First-principles data

According to r²SCAN, Sr3Al4O9 in P-1 has an elastic constant (C44) of 43.3 GPa, an elastic constant (C55) of 38.8 GPa, an elastic constant (C66) of 30.9 GPa, an elastic constant (C14) of -2.4 GPa, an elastic constant (C15) of -4.1 GPa and an elastic constant (C16) of 10.1 GPa.

At the HSE06 level, As2 K3 Na2 Rb1 in P3m1 shows a calculated band gap of 0.76 eV.

At the r²SCAN level, Al3 H12 Li1 Mg1 in P21/c shows a bulk over shear modulus of 1.15, a longitudinal sound speed of 5.04 km/s, a transverse sound speed of 3.20 km/s, a mean sound speed of 3.52 km/s, a Debye temperature of 454 K and a minimum lattice thermal conductivity of 1.2 W/(m K).

At the r²SCAN+rVV10 level, K2HgSiS4 in C2 shows a hole mass (at 5° from a) of 1.1 m_e, a hole mass (along b) of 1.4 m_e and a hole mass (at 5° from the normal to the ab plane) of 3.1 m_e.